We ran r²SCAN shifted to the HSE06 gap on Ag3F7Zr [Cm, no. 8] and found that its index of refraction for 589 nm light polarized perpendicular to the bc-plane is 1.68, its refractive index at 589 nm for light polarized along b is 1.72 and its refractive index along the c axis at 589 nm is 1.74.
We ran r²SCAN+rVV10 shifted to the HSE06 gap on KNdS2 [R-3m, no. 166] and found that its refractive index at 589 nm (E ⊥ c) is 2.32 and its refractive index along the c axis at 589 nm is 2.18.
When Hf4InZr [C2/m, no. 12] is calculated with r²SCAN, the interband ε2 at 3 eV is 14 and the interband ε2 at 5 eV is 7.3.
We ran r²SCAN on Ca2Ga5Rh3 [Ibam, no. 72] and found that its formation enthalpy is -0.7 eV/atom.